PBE+D3(BJ) gives the (110) surface plane of cubic BAs (10.2 Å thick film) an ionization potential of 5.14 eV.
r²SCAN predicts that the (100) surface plane of SnSi$_{2}$Ge$_{3}$ in Pmn2$_{1}$ (hydrogen-terminated film, 4.0 Å thick) has a centre-to-centre vertical distance between the film's highest and lowest atoms other than hydrogen of 2.254 Å and a minimum interatomic distance excluding H atoms of 2.378 Å.
GGA-PBEsol predicts that a nanosheet of Sc$_{2}$Sb$_{2}$SeS$_{2}$Te$_{3}$ has an a of 3.927 Å, a lattice constant b of 7.050 Å, an avg. NN distance r$_{NN}$ of 2.681 Å, a vertical distance between the top and bottom atoms of 6.881 Å, a mean interatomic distance between selenium and its 3 nearest neighbouring atoms of 2.728 Å and a mean interatomic distance between sulfur and its 3 nearest neighbouring atoms of 2.604 Å.
optB86b-vdW predicts that a sheet of NiSe in P4/nmm (1 layer) (remark: doubtful: it includes the strain energy of another functional's geometry) has a formation energy of -0.07 eV atom⁻¹.
r²SCAN+rVV10 predicts that a nanosheet of ordered WS$_{1.5}$Se$_{0.5}$ in Cm (3-layer) (remark: doubtful: it includes the strain energy of another functional's geometry) has an energy of cleavage of 0.37 J m⁻².
MACE-MPA-0 (machine-learned potential) gives Na2TaNbO6 in C2 a highest Γ-point phonon frequency of the simulation cell of 723.8 cm^-1.
DFT-LDA gives Ni$_{2}$Al$_{5}$ in P6$_{3}$/mmc (remark: doubtful: it includes the strain energy of another functional's geometry) a formation energy of -0.44 eV atom⁻¹.
GGA-PBEsol gives the (11-20) surface of 2H-CuScO2 in P63/mmc (6.4 Å film) a calculated band gap of 2.29 eV. Measurements on bulk CuScO2 (phase not stated) find an optical gap of 3.3 eV.
PBE+D3(BJ) gives Si substituting for Ga in In3GaSe3S in P3m1 (1 in 4) an a of 3.939 Å, a c lattice constant of 16.24 Å, an average bond length at the dopant site (4 nearest neighbors) of 2.448 Å and a relative change in mean atomic volume of 0.131 %.
MACE-MPA-0 (machine-learned potential) gives In substituting for Zn in CdZn2O3 in Imm2 (1 in 10) a ΔE$_{sub}$ of 0.04 eV.
GGA-PBEsol predicts that MgZnSnGeO₆ in R3 has an electron band mass of 0.26 mₑ.
DFT-LDA predicts that the (10$\bar{1}$0) surface plane of hcp Sc (14.4 Å thick film) (remark: doubtful: it includes the strain energy of another functional's geometry) has a surface energy per unit area of 1.33 J m⁻².
GGA-PBE gives Bi substituting for Sn in ZnSnO3 in R3c (1 in 8) a maximum local spin moment of 0.143 μ_B.
GGA-PBE gives a neutral Lu monovacancy (VLu) in Al₂YLuO₆ in Imm2 (40-atom supercell, referenced to the pure elements) (remark: doubtful) a formation energy of 11.89 eV.
r²SCAN+D3(BJ) predicts that a nanosheet of BiSbSe$_{2}$Te in R3m (1 monolayer) has an avg. NN distance r$_{NN}$ of 2.929 Å, a vertical distance between the top and bottom atoms of 7.029 Å and an a of 4.158 Å.
PET-OMat-S (machine-learned potential) gives ordered Ta$_{0.5}$Nb$_{0.5}$P in Cm a compression modulus of 196 GPa.
GGA-PBE gives a neutral N vacancy (next to 4 Al) in GaAl2N3 in P3m1 (under +2% of biaxial strain in the (0001) plane ({111} on the underlying cubic axes), 24-atom cell) (remark: doubtful) a net spin magnetic moment per cell of 0.499 μ_B and a maximum local spin moment of 0.024 μ_B.
HSE gives the (001) surface plane of rocksalt ScN (6.8 Å thick film) a calculated band gap of 1.17 eV. Experiment gives bulk ScN (Fm-3m) a band gap of 0.9 eV.
GGA-PBEsol predicts that C substituting for N (next to 3 V) in Al3V3N8 in P-6 (12.5% C) (remark: doubtful) has a net spin magnetic moment per cell of 0.248 μ_B and a maximum local spin moment of 0.188 μ_B.
r²SCAN predicts that N substituting for O (site 4 of 6) in Mg3GaAlO6 in R3m (1 in 24) has a calculated widest band gap in the vicinity of the Fermi level of 1.680 eV and a calculated energy separation between the highest filled and lowest empty states of 1.658 eV.
GGA-PBE predicts that CdZnSn$_{2}$O$_{6}$ in R3 has a compression modulus of 126 GPa.
PET-OMAD-S (machine-learned potential) gives a neutral Si-on-Ir antisite in MgIr2Si in Fm-3m (32-atom cell, from the pure elements) a formation energy of 2.21 eV.
GGA-PBE predicts that In-site Mg (next to 1 Au, 5 In, 3 Ni and 2 Pd) in Pd$_{2}$Ni$_{2}$AuIn$_{5}$ in Pm (dopant: Mg, 20%) has a density of states within about 0.4 eV of the Fermi energy of 0.448 states/eV per atom.
HSE gives AgCuIn$_{2}$S$_{4}$ in I$\bar{4}$ a calculated E$_{g}$ (direct) of 1.236 eV.